Calculated properties

Calculations on a vacuum-separated HfO2 (100) slab containing 12 cation planes and constructed from the non-centrosymmetric orthorhombic structure (space group Pca2_1) (bulk P ∥ c, clean slab) with r²SCAN+rVV10 (remark: the same calculation in HSE06 missed its lab check; the k-mesh can miss a band edge) yield a mean bulk-based ionization potential (IP) of the top and bottom surfaces of 8.04 eV.